Computed values

TaTe4 (P4/mcc)
functional: PET-OMAD-S (machine-learned potential)
incompressibility: 34 GPa

γ-AlTi
functional: WC
incompressibility: 120 GPa
experimental value: AlTi (γ, P4/mmm): bulk modulus = 111 GPa

C5Ti4V (R-3m)
functional: PET-OMat-S (machine-learned potential)
incompressibility: 254 GPa

ordered Sn0.125Si0.875C (R3m)
functional: PET-MAD-S 1.6 (machine-learned potential)
incompressibility: 196 GPa